First-principles data

Co1 Ga1 Y1 (space group Pnma), nonmagnetic calculation by r²SCAN -> volume 17 Å³ per atom
B3 Ni7 (space group P63mc) by r²SCAN -> volume 9 Å³ per atom
Hf4 Ni3 P8 (space group P-4m2) by r²SCAN -> shear modulus 81 GPa, Young's modulus 209 GPa
Bi2 Si1 Th3 (space group P-3m1) by GGA-PBEsol -> net magnetic moment 0.0 μB per atom
Cr6O11 (space group P-1) by r²SCANh -> net magnetic moment 0.8 μB per atom
Mn1 Na2 O3 (space group C2/m) by r²SCAN+U -> density 4.00 g/cm³, energy above competing phases -68 meV/atom
As2 Na8 Se1 (space group C2/m) by HSE06 -> calculated band gap 0.8 eV
N1 Nb3 Zn3 (space group Fd-3m) by r²SCAN -> formation energy -0.6 eV per atom
TlBi2F7 (space group P21/c), (100) surface by r²SCAN (remark: perhaps lowered by a distortion) -> surface energy 0.2 J/m²
Mg5 S4 Se1 (space group I4/mmm) by HSE06 -> calculated band gap 3.5 eV
Co1 Ge2 Zr2 (space group C2/m) by r²SCAN -> net magnetic moment 0.0 μB per atom
Ir1 Zr1 (space group Cmcm), (111) surface plane by r²SCAN -> surface energy 1.9 J/m²